First-principles data

PBEsol ΔSCF on r2SCAN+rVV10 geometries gives an O atom (bonded to C; one of 2 alike) of intact adsorbed Co(CO)3(NO) on a-HfO₂ functionalized with OH at 6.7 groups/nm² (surface coverage 0.84 nm⁻²) (remark: its lab check passed, but had no case like this; one small patch, and a learned potential made the glass; less sure, as electrons probably drifted into a level that the hole pulls down) an O 1s binding energy (referenced to the vacuum level of the adsorbate-free surface, calibrated to one measured line) of 538.97 eV and a ΔE_B(O 1s) relative to the substrate line of 4.45 eV.

r2SCAN+rVV10 gives a reconstructed α-cristobalite SiO₂(101) with NH₂, after replacing 1.2 NH₂ per nm² by F (surface area of 1.63 nm² per cell) (remark: the surface is metastable, as it has a lower form) an E_VBM − E_vac for the upper half of the slab of -6.14 eV and a conduction band minimum of the slab's upper half relative to vacuum of -0.80 eV.